{"compound": "baddeleyite (zirconium dioxide)", "system": "Ga substitutional on Zr complexed with the O vacancy, charge +2, spin 1/2, on the O site with 3 Zr at a mean 2.09 Å, about C1 symmetry, nucleus: Zr with 6 O at 2.02 to 2.20 Å, 2.18 Å from the atom with the most spin", "method": "DD-PBE0 on HSE06 geometries", "remark": "the isotropic part is numerically unsure by about 3 MHz; the isotropic part lacks core polarization", "a_iso(⁹¹Zr) [MHz]": 12.7}